DFT results

Q: What does hybrid DFT (HSE06) give for the Nb-H pair (Nb_Hf–H_i) in baddeleyite-type HfO2 (N↑ − N↓ equivalent to 0 μB at q = +2 and 1 μB at q = +1, higher-lying local minimum at q = +1) (remark: the pair isn't bound at some charges; such barriers missed their lab check, and real ones can be far lower)?
A: The Marcus capture barrier (electron capture at charge +2) is 0.41 eV.

Q: What does r2SCAN+rVV10 give for the band of the rock of CH3 bonded to N (mixed with the bend of OH bonded to Si; the higher in wavenumber of 2 such; one mode per cell) at the reacting site after the step O-HfCl3* + MeNH2 → O-HfCl2(NHMe)* + HCl (earlier: HfCl4 binds at O-H and loses Cl as HCl) on α-cristobalite SiO2(101) slab bearing 4.9 single silanols (≡Si-OH) per square nanometer of surface (1.6 nm² surface cell) (remark: such values missed their lab check in r2SCAN+rVV10; the product may have lower forms)?
A: The harmonic wavenumber is 1122 cm-1.